Calculated properties

Calculations on a neutral Se vacancy (site 4 of 4) in CsAsSe2 (space group P21/c) (32-atom cell, from the pure elements) with PBEsol yield an E_f of 1.04 eV.
With PBEsol, we obtain for In2Al3As5 (space group Imm2) a conduction-band effective mass of 0.07 mₑ.